crystal  space group  case  theory  remark  result
TiSi2  Fddd  free-standing 1.24 nm thick (111) film, with a the shortest axis and c the longest, 20 atomic layers, both faces Si-terminated and cut 0.28 Å above the next Si layer, with 4.4 O atoms/nm² adsorbed in an ordered layer on the top face, 300 K, current along [1-10]  r²SCAN  not checked against measurements; partly reconstructed from the ideal cut  ballistic conductance divided by width (G_b/W) 6.82 G₀/nm; ballistic electrical conductance divided by cross-section area 0.426 ×10¹⁵ S/m²; specific ballistic conductance (G/A) divided by its bulk value 0.685; fraction of bulk conductivity at the same constant scattering time 0.350
CH3CH2I* → CH2CH2I* + H* on Cp-precovered Mo(110) (2.3 Cp/nm²)  -  1.75 nm² cell  optB88-vdW//rev-vdW-DF2  the same calculation in rev-vdW-DF2 missed its lab check on clean surfaces' barriers; the clean surface's value is doubtful; the saddle is mainly another motion than the bond's breaking; the clean surface's cell may differ in width; further bonds break past the saddle; the top lies below the separated reactants or products  TS energy shift, covered minus clean surface, gas-referenced 0.08 eV
inward diffusion of C at the Ru/Si-terminated CsCl-type RuSi(110) surface  -  1.4 C atoms/nm², from its most stable site up to 2.15 Å deep to that 2.15 to 4.3 Å deep  r²SCAN+rVV10 on rescaled rev-vdW-DF2 geometries  not checked against measurements; not the effective barrier, as the route passes a lower minimum that would trap the atom  E_TS − E_IS without zero-point energy 2.23 eV
NbSi2  P6222, #180  Ir_i migration  RPBE on r²SCAN geometries  not checked against measurements  activation energy for migration in the [100] direction 1.80 eV; activation energy for migration in three dimensions 2.20 eV; highest saddle-point energy along the Ir diffusion path relative to bulk Ir 3.93 eV
V_Ga near the Al2SiO5/(0001)-oriented GaN interface  -  4.1 Å into the GaN from interface 2, the N face, (000-1), of GaN against Al2SiO5, at a site bonded to 4 N  HISS  one site in one model; a nearby site is lower; a lower state of another sort isn't counted; the same calculation in HSE06 missed its lab check  U_eff (q = -2) 0.37 eV
clean (100) surface of copper  -  surface Cu atom (bonded to 8 Cu, and to O of the adsorbate; 0.1 Å above the adsorbate-free surface's top heavy atom; one of 2 alike) beside intact adsorbed hexafluoroacetylacetone (enol), coverage 0.99 per nm²  RPBE ΔSCF on r²SCAN+rVV10 geometries  its lab check passed, but had no case like this  E_B(Cu 2p3/2) (E_F = 0, calibrated to one experimental line) 932.33 eV; ΔBE(Cu 2p3/2) vs. the substrate peak -0.48 eV
beta-Ga2O3  C2/m  Fe on Ga's site next to Zn on Ga's site, charge +2, spin 3, on the Ga site with 4 O at a mean 1.84 Å and the Ga site with 6 O at a mean 2.00 Å, about C1 symmetry, nucleus: O with 3 Ga at 1.87 to 2.04 Å, 5.77 Å from the atom with the most spin  HSE  the ground state is unsure; the sign means little, as η is near 1  eQV_zz/h at the ¹⁷O nucleus 0.71 MHz; asymmetry of the EFG tensor 0.92
H:Si(001)-2×1  -  neutral Al atom on Si's site, 2.36 nm² cell  HSE06-D3(BJ)//r²SCAN+rVV10  its electronic state is in doubt; its k-points omit Γ, so the gap may be too wide  calculated E_g of the slab with Al in the top atomic layer 0.29 eV; energy of the highest occupied slab level, Al in the top atomic layer, vacuum-referenced -5.41 eV; lowest empty level of the slab with Al in the surface atomic layer, with respect to the vacuum level -5.11 eV; calculated gap of the thin slab with its surface states (with Al in the third atomic layer (between the dimer rows)) 0.18 eV; highest occupied level of the slab (with Al in the third atomic layer (between the dimer rows), relative to vacuum) -5.35 eV; lowest unoccupied level of the slab (with Al in the third atomic layer (between the dimer rows), relative to vacuum) -5.17 eV
amorphous multicomponent oxide with In, Ga and Zn cations in a mole ratio of 2:1:3  -  In atom (bonded to 5 O and 1 H; to 6 O without the defect; 2.25 Å from the defect) at an O vacancy holding one H (charge +1; as H on metal; the missing O was bonded to 2 In and 2 Zn; nearest metals Zn at 2.0 Å, In at 2.3 Å, In at 2.3 Å, Zn at 3.0 Å and Zn at 3.1 Å)  r²SCAN  not checked against measurements; a learned potential made the glass; without the cell's charged background, about 0.2 eV higher per unit of positive charge; with the core hole its sign may differ  In 1s binding energy shift in the initial-state approximation, relative to the In mean in the pristine film 0.09 eV; In 1s binding energy shift without final-state effects, relative to the same atom in the absence of the defect 0.46 eV
Si(100)-(2×1):H,NH2 with one of each on every dimer and all NH2 along the same edge of the row  -  O atom (bonded to 2 Si of the surface) of reacted N2O (split into N2 (with no bond to the surface) and O (on Si)), coverage 0.85 per nm²  r²SCAN ΔSCF on r²SCAN+rVV10 geometries  not checked against measurements; other products may be lower  O 1s core-level shift (CLS) from the line of O bound to N in gas-phase N2O -6.41 eV; initial-state contribution to the O 1s core-level shift relative to O bonded to N in gas-phase N2O -3.02 eV; final-state effect on the O 1s core-electron binding energy shift from O bonded to N in gaseous N2O -3.39 eV
InSb (F-43m) at a substitutional Zn doping level of 9.0×10²⁰ cm⁻³ (In-site dopant fraction x = 6.25%)  -  periodic array of neutral dopants, at the undoped r2SCAN+rVV10 lattice, no spin-orbit coupling  HSE06 on r²SCAN geometries  not checked against measurements  ε_v − ε_F for the undoped host with a jellium background at matched hole concentration 0.316 eV
(001) surface of SnF4  -  reaction Sn(NMe2)2* + F* + Ga(NMe2)3(g) → Sn(NMe2)3* + GaF(NMe2)2(g) at a top Sn atom (originally bonded to 6 F), 1.65 nm² cell  HSE06-D3(BJ)//r²SCAN+rVV10  not checked against measurements; a state may be metastable  reaction energy ΔE for taking up the ligand 0.27 eV
gas-phase reaction Ru(dmpd)2 + C6H5OH → Ru(OC6H5)(dmpd) + Hdmpd  -  second reactant: a molecular model of a phenolic hydroxyl; surface modeled: an oxidised carbon mask, or a resist; Hdmpd: 2,4-dimethyl-1,3-pentadiene, dmpd: 2,4-dimethylpentadienyl  transition-state theory with Eckart tunneling on ωB97M-V//ωB97X-D3(BJ)  not checked against measurements; part of the path wasn't followed, so the barrier may be higher  log10 of the fraction of collisions leading to reaction at 100 °C (high-pressure limit) -15.3; log10 of the fraction of collisions leading to reaction at 200 °C (high-pressure limit) -13.4; log10 of the fraction of collisions leading to reaction at 300 °C (high-pressure limit) -12.2; log10 of the fraction of collisions leading to reaction at 400 °C (high-pressure limit) -11.4
amorphous multicomponent oxide with In, Ga and Zn cations in a mole ratio of 2:3:1  -  Ga atom (bonded to 4 O; to 5 O without the defect; 3.90 Å from the defect) at an O vacancy holding one H (charge +1; as H on metal; the missing O was bonded to 1 In, 1 Ga and 2 Zn; nearest metals Zn at 1.9 Å, Zn at 2.0 Å, Ga at 2.1 Å, In at 2.4 Å and In at 3.3 Å)  HSE06 on r²SCAN geometries  such values missed their lab check; a learned potential made the glass  ⁷¹Ga quadrupolar coupling constant C_Q -5.5 MHz
Al-site Ga near the a-Al2O3/a-In3GaZn2O8 interface  -  2.3 Å into the amorphous Al2O3 from interface 2, at a site bonded to 4 O  r²SCAN  one site in one model; shallow levels aren't counted  stable charge state across the a-In3GaZn2O8 band gap 0.00 e
otherwise H-terminated Si(001)-(2×1)  -  reaction GeCl3* + H* → GeCl2* + HCl(g) (elimination from an adsorbed fragment; the group's Cl leaves with the other site's H) at neighbouring atoms of two dimers in one row (Ge-GeCl3 and Ge-H), 2.36 nm² cell  transition-state theory on HSE06-D3(BJ)//r²SCAN+rVV10  not checked against measurements; the products lie above the transition state  log₁₀(k/s⁻¹) for barrier crossing at 400 °C -2.3; log₁₀(k/s⁻¹) for barrier crossing at 600 °C 1.5; log₁₀(k/s⁻¹) for barrier crossing at 800 °C 3.9; log₁₀(k/s⁻¹) for barrier crossing at 1000 °C 5.6
polar orthorhombic (Pca21) Hf0.5Zr0.5O2 with Ba on 3.12% of the cation sites and Ta on 6.25% of the cation sites  -  stress-free, one quasi-random Zr15Hf14Ta2BaO64 cell, uniform polarization reversal with oxygen crossing the cation planes, through Pbcm  r²SCAN+rVV10  not checked against measurements  ΔE_sw (switching barrier) 130.5 meV per formula unit; relative energy of the reversed state (initial state = 0, dopants not redistributed) -1.3 meV per formula unit; spontaneous polarization P_s (half the switched charge along c) 66.5 μC/cm²
zinc-blende ZnSe  F-43m  F on Se's site, charge +1, F relaxed off the site, no free-carrier scattering, 1e20 defects/cm³  PBEsol (partly with r²SCAN force constants) + T-matrix and Boltzmann transport  the same calculation in r2SCAN missed its lab check on dopants that give free carriers; the defect's scattering is probably a little low; rough, as a distortion around the defect is nearly unstable  κ_L at 200 K 11.2 W/(m K); κ_L at 400 K 6.68 W/(m K); κ_L at 600 K 4.74 W/(m K)
wurtzite AlN  P63mc  Ni on Al's site, charge -1, 2 unpaired electrons, no free-carrier scattering, 1e20 defects/cm³  HSE06 (partly with r²SCAN force constants) + T-matrix and Boltzmann transport  the same calculation in r2SCAN missed its lab check on dopants that give free carriers; the defect's scattering is probably a little low; leaves out scattering by the defect's spin or reorientation; from a small supercell, whose images affect the defect strongly; the force constants are rough  ⟨τ_ph-def⁻¹⟩ at 2 THz 6.6 ns⁻¹; ⟨τ_ph-def⁻¹⟩ at 3 THz 150 ns⁻¹; ⟨τ_ph-def⁻¹⟩ at 4 THz 160 ns⁻¹; ⟨τ_ph-def⁻¹⟩ at 6 THz 130 ns⁻¹; ⟨τ_ph-def⁻¹⟩ at 8 THz 88 ns⁻¹; ⟨τ_ph-def⁻¹⟩ at 12 THz 96 ns⁻¹
MoO2(OH)–OMoO2OH + H3O⁺(aq) (Mo–O acid hydrolysis, MoO3 cluster model)  -  6 further explicit waters, etchant at 1 mol/L, hydrolysis  r²SCAN-D4/SMD//B3LYP-D4  this method missed its lab check; includes the metal's uptake of water; the metal may hold too few waters; forms with a further bridge, which can be much lower, were left out  Gibbs free energy of the reactant complex relative to the separated reactants at 25 °C -7.0 kJ mol⁻¹; Gibbs free energy of activation for Mo–O bond cleavage at 25 °C relative to the separated reactants 27.5 kJ mol⁻¹; free energy of the product complex with respect to the isolated reactants at 25 °C 19.1 kJ mol⁻¹
hexagonal La2O3  P-3m1  Hf on La's site next to interstitial O, charge +1, on the O site with 6 La at 2.73 Å, atom: O with 1 O at 1.47 Å, 1 Hf at 2.24 Å and 3 La at 2.50 to 3.11 Å, part of the defect  r²SCAN  -  O Bader charge q (ground state) -0.76 e
bare monoclinic-phase ZrO2 (-111) substrate  -  F atom (bonded to Xe, and to Zr of the surface) of intact adsorbed XeF2, coverage 0.75 per nm²  r²SCAN on r²SCAN+rVV10 geometries  at best metastable, as a reacted form is lower  ground-state q_Bader(F) -0.66 e
amorphous HfO2 on amorphous InGaZn4O7  -  O atom (bonded to 2 Zn at 2.04 to 2.12 Å, 1 Hf at 2.06 Å and 1 In at 2.34 Å; 2.3 Å from the defect's centre; 1.0 Å into the amorphous InGaZn4O7 from the interface) at an O vacancy (charge 0; 0.6 Å into the amorphous InGaZn4O7 from the interface) in a stack  PBEsol ΔSCF on HSE06 geometries  atoms' shifts narrowly missed their lab check; one small model of the interface  oxygen 1s binding energy minus its average over the interior of the amorphous InGaZn4O7 lacking the defect -0.64 eV; initial-state component of the O 1s binding-energy shift, referenced to the average peak position inside the pristine a-InGaZn4O7 -0.47 eV; ΔBE(O 1s), final-state component, w.r.t. avg. BE inside defect-free a-InGaZn4O7 -0.17 eV
SiO2(101) (α-cristobalite, 4.9 single silanols/nm²)  -  band of the O-H stretch of weakly hydrogen-bonded OH bonded to Si (the lower in wavenumber of 2 such; one mode per cell) at the reacting site after the step O-H* + BCl3 → O-BCl2* + HCl, 1.6 nm² cell  rev-vdW-DF2  not checked against measurements; the product may have lower forms  infrared intensity per cell for polarization perpendicular to the surface 120 km/mol
clean (110) surface of tungsten  -  surface W atom (bonded to 10 W, and to Cl and Al of the adsorbate; 0.1 Å above the adsorbate-free surface's top heavy atom; one of 2 alike) beside intact adsorbed AlCl3, coverage 0.88 per nm²  RPBE ΔSCF on r²SCAN+rVV10 geometries  its lab check passed, but had no case like this; at best metastable, as a reacted form is lower  E_B(W 4f7/2) (E_F = 0, calibrated to one experimental line) 31.34 eV; ΔBE(W 4f7/2) vs. the substrate peak -0.05 eV
ordered Hf0.5Zr0.5O2  Pc, #7  hafnium-site gallium next to a missing oxygen atom (GaHf–VO), on the O site with 2 Hf + 1 Zr neighbours at a mean 2.11 Å, net spin 1 μB at charge -2 and 0 μB at charge -3  HSE  it has rearranged away from the named sites  E(-3/-2) - E_VBM 5.18 eV; E_CBM - E(-3/-2) 0.44 eV
corundum (Al2O3)  -  oxygen-site carbon next to a missing oxygen atom (CO–VO), net spin 0 μB at charge +2 and 1 μB at charge +1, in a metastable form at charge +2  HISS  this method missed its lab check  E(+1/+2) - E_VBM 3.17 eV; E_CBM - E(+1/+2) 6.28 eV
AsH3 adsorbed on fluorinated anatase TiO2(101), with 5.2 terminal F and 5.2 bridging F per nm²  -  coverage 0.86 per nm², intact  r²SCAN+rVV10  -  d_min(As_ads···Ti_surf), nonbonded 4.24 Å; largest As-H bond length change, adsorbed minus free molecule -0.001 Å
the reaction Ir(MeCp)(cod)* → Ir(MeCp)* + cod* on Ir(111) precovered with 5.6 CO per nm²  -  1.61 nm² cell, cod: 1,5-cyclooctadiene  rev-vdW-DF2  a lower path, on which other bonds change too, may exist; DFT didn't follow the whole path  TS Ir···C distance (bond cleavage) 2.10 Å; absolute value of the transition-state imaginary frequency, frozen slab 122 cm⁻¹; net Bader charge on the adsorbate in the activated complex 0.52 e; zero-point vibrational energy correction to the forward reaction barrier -0.17 eV
dissociation of adsorbed RuCl4 into adsorbed RuCl3 and Cl on Al-precovered Ru(0001) (13.8 Al atoms per nm²)  -  1.02 nm² cell  harmonic transition-state theory on RPBE//rev-vdW-DF2  may be too fast, as any rise to the separated fragments isn't counted; further bonds break past the saddle  log10 k_f(200 °C) in s⁻¹ 9.3; log10 k_f(300 °C) in s⁻¹ 10.0; log10 k_f(400 °C) in s⁻¹ 10.5; log10 of the reaction probability per incident gas molecule at 300 °C 0.0
HfO2 with the monoclinic P21/c structure and dual cation substitution by Mg (6.25%) and W (6.25%)  -  stress-free, one quasi-random Hf28Mg2W2O64 cell  DFT-LDA  not checked against measurements  average high-frequency dielectric constant ε_∞ 5.11
bare Ge(100), with buckled dimers (p(2×2))  -  one impact of a neutral 50 eV Ar atom, incident along the normal, aimed at a point 0.1 Å from the middle of the widest gap between the top atoms, on a line that passes 1.88 Å from Ge 1.6 Å below the top and 0.26 Å from Ge 3.0 Å below the top, slab at 0 K, at the moment of the greatest force on the projectile  r²SCAN+rVV10 on r²SCAN geometries  not checked against measurements; one trajectory, not a mean  potential energy with respect to the substrate at rest and the projectile at infinite separation 33.01 eV